First-principles data

We ran TASK on Sr<sub>2</sub>(O<sub>2</sub>)F<sub>2</sub> [C2/m] and found that its calculated direct–fundamental bandgap difference (TASK) is 0.22 eV.
We ran TASK on Ca<sub>2</sub>TiO<sub>4</sub> [I4/mmm] and found that its calculated direct–fundamental bandgap difference (TASK) is 0.28 eV.
When Ag<sub>2</sub>SiS<sub>3</sub> [Cmc2<sub>1</sub>] is calculated with TASK, the calculated direct–fundamental bandgap difference (TASK) is 0.40 eV.
When TiO(SO<sub>4</sub>) [Pnma] is calculated with TASK, the calculated direct–fundamental bandgap difference (TASK) is 0.00 eV.
We ran TASK on Sr2Nb2O7 [Cmcm] and found that its calculated direct–fundamental bandgap difference (TASK) is 0.01 eV.
We ran TASK on Al<sub>2</sub>SnCl<sub>8</sub> [C2/c] and found that its calculated direct–fundamental bandgap difference (TASK) is 0.00 eV.
We ran TASK on Li<sub>2</sub>MgSiSe<sub>4</sub> [I-4] and found that its calculated direct–fundamental bandgap difference (TASK) is 0.00 eV.
When Au2SiS3 [P21/c] is calculated with TASK, the calculated direct–fundamental bandgap difference (TASK) is 0.35 eV.